| Crystal | Case | Theory | Remark | Site-to-site standard deviation of the formation energy in charge state +1 [eV] |
|---|---|---|---|---|
| F_O defect in amorphous InGaZnO4 | n-type limit (EF at the CBM), references ½F2 and ½O2 | HSE06 hybrid DFT | a learned potential made the glass; not checked against measurements; some sites trap no further electrons | 0.32 |